DFT results

(Zn, Ti)-codoped w-AlN with Zn on 16.7% and Ti on 16.7% of cation sites, (0001) film, equibiaxial strain -3%, one SQS realization (Al32Zn8Ti8N48), lowest unconstrained path found for polarization switching in 48 f.u. by r²SCAN+rVV10 (remark: not checked against measurements) => switching barrier 89.6 meV per formula unit